With r²SCAN, we obtain for Hf1 Mn1 P1 in P-62m a Mn–P nearest-neighbor distance of 2.39 angstrom and a Hf–P nearest-neighbor distance of 2.65 angstrom.
With r²SCAN, we obtain for Ir6 Mg1 Si4 in P-6m2 an Ir–Si nearest-neighbor distance of 2.36 angstrom and a Mg–Si nearest-neighbor distance of 3.00 angstrom.
Calculations on K4Mo3O7(O2)4·2H2O in P-1 with r²SCAN yield an O–H nearest-neighbor distance of 0.97 angstrom, a closest O–O contact distance of 1.45 angstrom, a Mo–O nearest-neighbor distance of 1.70 angstrom and a K–O nearest-neighbor distance of 2.67 angstrom.
Calculations on Ba1 Cu1 O8 S2 in P-1 with r²SCAN yield a S–O nearest-neighbor distance of 1.46 angstrom, a Cu–O nearest-neighbor distance of 1.98 angstrom and a Ba–O nearest-neighbor distance of 2.85 angstrom.
Calculations on Ca2InSn in P4/mmm with r²SCAN yield a Ca–Sn nearest-neighbor distance of 3.31 angstrom and a Ca–In nearest-neighbor distance of 3.34 angstrom.
With r²SCAN, we obtain for Co1 Sc2 Sn2 in I41/amd a Sc–Co nearest-neighbor distance of 2.62 angstrom and a Co–Sn nearest-neighbor distance of 2.65 angstrom.
Calculations on Tl3Cu2MgF9 in P4/mmm with r²SCAN yield a Cu–F nearest-neighbor distance of 2.04 angstrom, a Mg–F nearest-neighbor distance of 2.04 angstrom and a Tl–F nearest-neighbor distance of 2.88 angstrom.
With r²SCAN, we obtain for Co1 Ir3 in P-6m2 a Co–Ir nearest-neighbor distance of 2.58 angstrom and a closest Ir–Ir contact distance of 2.70 angstrom.